transition-state theory on rev-vdW-DF2//r2SCAN+rVV10 predicts that the reaction O-H* + Hf(NMe2)4 → O-Hf(NMe2)3* + HNMe2 (Hf(NMe2)4 = tetrakis(dimethylamido)hafnium) at a full inhibitor layer of butyltrihydroxysilane (bound by Si(nBu)(OH)3 + OH* → SiC4H11O3* + H2O; 4.2 per nm²), less one molecule per cell, on amorphous HfO2 with 6.7 OH/nm² (1.19 nm² periodic slab, gas held at 10 Pa) (remark: not checked against measurements; one patch of a glass that a learned potential made; the inhibitors move aside, over an unknown barrier; the reference layer relaxed to a lower form; with estimated vibrations) has a log10 of the site-normalized net reaction rate in s⁻¹ at 150 °C, with competing channels neglected of -34.5, a log10 of the site-normalized net reaction rate in s⁻¹ at 250 °C, with competing channels neglected of -29.0 and a log10 of the site-normalized net reaction rate in s⁻¹ at 350 °C, with competing channels neglected of -25.2.
transition-state theory on r2SCAN+rVV10 gives the reaction C8H11O2Si* + H2 → C8H12O2Si + H* at a full inhibitor layer of trimethoxy(phenyl)silane (bound by SiPh(OMe)3 → SiC8H11O2* + CH3O*; 1.1 per nm²) on clean TiN(100) (1.78 nm² periodic slab, gas held at 10 Pa) (remark: this method missed its lab check on layers' densities and losses; its electronic state is in doubt; other bonds change too) a log10 of the site-normalized net reaction rate in s⁻¹ at 150 °C, with competing channels neglected of -23.8, a log10 of the site-normalized net reaction rate in s⁻¹ at 250 °C, with competing channels neglected of -18.9, a log10 of the site-normalized net reaction rate in s⁻¹ at 350 °C, with competing channels neglected of -15.6 and a log10 of the site-normalized net reaction rate in s⁻¹ at 450 °C, with competing channels neglected of -13.2.